DFT results

Formula & Symmetry & Case & Functional & Remark & Result \\
\hline
amorphous gallium zinc oxide with an atomic Ga:Zn ratio of 1:1 & - & Ga atom (bonded to 4 O; 3.94 Å from the defect) at interstitial H (charge -1; as a hydroxyl; nearest metals Zn at 2.2 Å, Zn at 2.4 Å, Ga at 2.5 Å, Ga at 3.0 Å and Ga at 3.0 Å) & r2SCAN meta-GGA & such values missed their lab check; a learned potential made the glass; metals trap two of the electrons; includes a lasting rearrangement of the glass & ⁷¹Ga C_Q 9.8 MHz; electric field gradient asymmetry parameter 0.47 \\
the third transition state in the aqueous cleavage of the Sc-O bond of Sc(OH)2(H2O)-OSc(OH)2(H2O) (a cluster model of Sc2O3) by H2O2 (keeping its O-O bond) & - & 3 further explicit waters, etchant at 1 mol/L, a path on which the metal first binds the new group; at this point: Sc-O breaks & ωB97M-V/SMD//B3LYP-D4 & - & Sc-O WBO (bond to leaving group) 0.07; charge of the central Sc in Knizia's intrinsic atomic orbital scheme 1.40 e; IAO-derived partial atomic charge on the O being displaced -0.85 e \\
amorphous indium zinc oxide with an atomic In:Zn ratio of 1:1 & - & In atom (bonded to 5 O at 2.08 to 2.18 Å), no defects, quench #6 & HSE06 on r²SCAN geometries & such values missed their lab check, which had only other elements; a learned potential made the glass & quadrupole coupling constant C_Q of ¹¹⁵In 303 MHz \\
monoclinic zirconium(IV) oxide & P21/c, No. 14 & pair made of substitutional calcium on the zirconium site and substitutional chlorine on the oxygen site (CaZr–ClO), q = 0, S = 1/2, 3-fold coordinated O site with a mean Zr–O distance of 2.09 Å, approximate C1 symmetry & DD-PBE0 on HSE06 geometries & this charge is never the stable one & net spin magnetization summed over all Ca sites 0.00 electrons; net spin magnetization summed over all Cl sites 0.14 electrons; net spin magnetization summed over all O sites 0.88 electrons; net spin magnetization summed over all Zr sites -0.02 electrons \\
bixbyite yttrium sesquioxide & - & substitutional copper on the yttrium site (CuY), charge +1, spin 1/2, on the Y site with 6 O at a mean 2.28 Å, about C1 symmetry, nucleus: O with 3 Y at 2.27 to 2.37 Å, with the most spin & r²SCAN on HSE06 geometries & in a test radical the isotropic part was over 25% off the all-electron value & Fermi contact hyperfine coupling a_iso of ¹⁷O -87.7 MHz; ¹⁷O anisotropic HFCC A_aniso (A∥ = A_iso + 2A_aniso) -113 MHz \\
diamond cubic elemental silicon & Fd-3m, No. 227 & pair made of substitutional germanium and substitutional tellurium (GeSi–TeSi), overall spin moment 0 μB when the defect charge is +2, 1 μB when it is +1 & HISS & such values missed their lab check & energy released on relaxing charge state +2 from the equilibrium geometry of charge state +1 to its own 0.03 eV; Huang–Rhys factor in charge state +2, starting from the geometry of charge state +1 0.85; effective phonon energy ħΩ in charge state +2, along the +2/+1 configuration coordinate 33 meV; energy released on relaxing charge state +1 from the equilibrium geometry of charge state +2 to its own 0.03 eV; Huang–Rhys factor in charge state +1, starting from the geometry of charge state +2 0.82; effective phonon energy ħΩ in charge state +1, along the +2/+1 configuration coordinate 31 meV \\
Si dangling bond (backed by two Si and one Ge) with N in place of the Si near the interface of HfO2/SiO2 on Si0.5Ge0.5(001) strained to Si & - & interface 1 (upper (001) face of Si0.5Ge0.5 under SiO2), 0.6 Å into Si0.5Ge0.5 & HSE06 hybrid DFT & one site in one model & net spin polarization N↑ − N↓ in charge state 0 0.00 μB; shortest bond length of the N atom, to Si, charge state 0 1.807 Å; net atomic charge on the N atom from IAO population analysis, charge state 0 -0.94 e \\
CuCl2(001) & - & reaction Cu(CF3COO)2* → Cu vacancy + Cu(CF3COO)2(g) at a top Cu atom (originally bonded to 4 Cl), 1.67 nm² cell & r²SCAN+rVV10 & not checked against measurements; a lower magnetic state may exist & E_des of the etch product 2.72 eV \\
amorphous indium zinc oxide with an atomic In:Zn ratio of 2:1 & - & O atom (neighbours Zn at 1.95 Å (which has 4 O), In at 2.09 Å (6 O), In at 2.11 Å (6 O)), non-defective cell, melt-quench realization 2, spectrum broadened by 1 eV, photon energies calibrated using the experimental ZnO peak & r²SCAN with half a core hole & such values missed their lab check; a learned potential made the glass & oxygen K-edge XAS onset (0.25 Mb cross-section threshold) 530.70 eV; centroid energy of the O K-edge absorption spectrum between 528 and 548 eV 538.66 eV; O K-edge XANES peak energy (peak 1 of 4) 532.6 eV; energy of the 2nd of 4 peaks in the O K-edge XANES 538.7 eV; oxygen K-edge NEXAFS peak position (3rd peak out of 4) 540.9 eV; O K-edge XAS peak position (4th of 4 peaks) 545.0 eV \\
hexagonal gallium mononitride & - & Ga-site Tc, charge +2, spin 1, about C3v symmetry, nucleus: Ga with 4 N at 1.92 to 2.04 Å, 3.21 Å from the atom with the most spin, mean of 3 alike & HSE06 hybrid DFT & the isotropic part lacks core polarization & ⁶⁹Ga principal hyperfine coupling constant (smallest in magnitude) 28.6 MHz; intermediate-magnitude principal value of the ⁶⁹Ga hyperfine tensor 28.8 MHz; ⁶⁹Ga principal hyperfine coupling constant (largest in magnitude) 38.9 MHz \\
ruthenium monosilicide & Pm-3m, No. 221 & gallium diffusing by the vacancy mechanism, occupying the Ru lattice site, associated with a missing Ru atom & RPBE on r²SCAN geometries & the same calculation in r2SCAN missed its lab check; may not be converged with the cell's size & Q at fixed vacancy concentration 2.99 eV \\
layer of adsorbed CH3O on the Al/Cu-terminated (001) facet of η2-CuAl (lattice axes ordered b < c < a) & - & 1.23 nm² surface supercell & optB88-vdW//rev-vdW-DF2 & not checked against measurements & coverage-dependent average formation energy per adsorbate, θ = 0.8 nm⁻², relative to CH4, H2O and H2 in the gas phase -0.58 eV \\
parallel bilayer of WSi2N4 with its upper layer shifted 5/12 of the cell's long diagonal from AbBcBbA AbBcBbA stacking & - & at +2% biaxial strain, sites lettered from the bottom, anions in capitals, AbBcBbA BcCaCcB is at 1/3 & r²SCAN+rVV10 & not checked against measurements & E_rel vs. AbBcBbA BcCaCcB stacking 8.23 meV per unit cell; d_int (distance between the layers' facing atomic planes) 3.036 Å; ΔV (top vacuum − bottom vacuum) 109.1 mV \\
saddle point for MoCl5 + Si(OH)(NH2)3 → Mo(OSi(NH2)3)Cl4 + HCl on the gas-phase potential energy surface & - & doublet path; second reactant: a molecular model of a silanol on nitride; surface modeled: silicon nitride & ωB97X-D3(BJ) & another of the model's groups binds in the highest saddle, which may lie too low & Mayer bond order of the breaking H–O bond 0.21; MBO of the forming Mo–O bond 0.65 \\
cleavage of the Si–O bond by aqueous OH⁻ in the SiF3-OSi(OH)3 cluster model of SiO2 & - & A-type (associative) path, +1 explicit H2O, 1 M etchant & PBE0-D3(BJ)/SMD//B3LYP-D4 & this method missed its lab check; with so few waters the barrier may be far off & activation free energy at 25 °C (largest rise from the reactants or any earlier minimum) 88.4 kJ mol⁻¹; log10 of the Eyring rate constant per bond (s⁻¹) at 25 °C and 1 M etchant -2.7 \\
quartz-type germanium(IV) oxide & - & pair made of substitutional nitrogen on the oxygen site and the hydrogen interstitial (N(O)–H(i)), charge +1, spin 1/2, about C1 symmetry, nucleus: O with 2 Ge at 1.73 to 1.75 Å, 2.73 Å from the atom with the most spin & r²SCAN on HSE06 geometries & - & ¹⁷O quadrupole coupling constant -7.10 MHz; site spin magnetisation (Voronoi-cell integration) 0.035 electrons \\